Calculated properties

[PBEsol at r2SCAN's lattice] CaF2 (calcium fluoride) (space group Fm-3m, #225), O_F-O_F pair, defect charge 0, point group D2h: d(O–O) at the defect = 1.515 Å